Computed values

Q: What does rev-vdW-DF2 give for the Mg_Ir defect 0.3 Å beneath the Al/Ir-terminated (110) surface of IrAl?
A: The height h of Mg above the top atoms of the bare surface is 0.44 Å, the off-site displacement of Mg is 0.69 Å, the minimum Mg–Ir interatomic distance is 2.81 Å, the minimum Mg–Al interatomic distance is 2.86 Å, the AIM atomic charge q_Mg is 1.39 e and the largest shift in a host atom's position is 0.28 Å.

Q: What does rev-vdW-DF2 give for the Mg_Rh defect 4.3 Å beneath the Al/Rh-terminated (110) surface of RhAl?
A: The height h of Mg above the top atoms of the bare surface is -4.26 Å, the off-site displacement of Mg is 0.08 Å, the minimum Mg–Al interatomic distance is 2.67 Å, the minimum Mg–Rh interatomic distance is 2.87 Å, the AIM atomic charge q_Mg is 1.49 e and the largest shift in a host atom's position is 0.16 Å.

Q: What does rev-vdW-DF2 give for magnesium replacing one host atom in the outermost plane of the ruthenium (10-10) surface?
A: The height h of Mg above the top atoms of the bare surface is 0.50 Å, the off-site displacement of Mg is 0.50 Å, the minimum Mg–Ru interatomic distance is 2.79 Å, the AIM atomic charge q_Mg is 1.38 e and the largest shift in a host atom's position is 0.07 Å.

Q: What does rev-vdW-DF2 give for one Mg atom filling a single Si vacancy in the uppermost plane of the Ni/Si-terminated NiSi (111) facet (c > a > b cell setting)?
A: The height h of Mg above the top atoms of the bare surface is 0.33 Å, the off-site displacement of Mg is 0.40 Å, the minimum Mg–Ni interatomic distance is 2.57 Å, the minimum Mg–Si interatomic distance is 2.76 Å, the AIM atomic charge q_Mg is 1.39 e and the largest shift in a host atom's position is 0.15 Å.

Task: estimate the rev-vdW-DF2 result for Mg in place of one Si atom in the top plane of the Si-terminated MnP-type RhSi(011) surface (c > a > b cell setting).
Answer: height h of Mg above the top atoms of the bare surface 0.55 Å, off-site displacement of Mg 0.56 Å, minimum Mg–Rh interatomic distance 2.65 Å, minimum Mg–Si interatomic distance 2.78 Å, AIM atomic charge q_Mg 1.33 e and largest shift in a host atom's position 0.13 Å

Task: estimate the rev-vdW-DF2 result for the Mg_Mo defect 5.0 Å beneath the Si-terminated surface of tetragonal MoSi2(112).
Answer: height h of Mg above the top atoms of the bare surface -5.00 Å, off-site displacement of Mg 0.04 Å, minimum Mg–Si interatomic distance 2.65 Å, minimum Mg–Mo interatomic distance 3.17 Å, AIM atomic charge q_Mg 1.53 e and largest shift in a host atom's position 0.19 Å

Task: estimate the rev-vdW-DF2 result for one magnesium atom replacing aluminum in the outermost plane of the aluminum-terminated (110) face of gamma-TiAl (indices given with respect to the four-atom unit cell).
Answer: height h of Mg above the top atoms of the bare surface 0.41 Å, off-site displacement of Mg 0.41 Å, minimum Mg–Al interatomic distance 2.90 Å, minimum Mg–Ti interatomic distance 3.03 Å, AIM atomic charge q_Mg 1.11 e and largest shift in a host atom's position 0.07 Å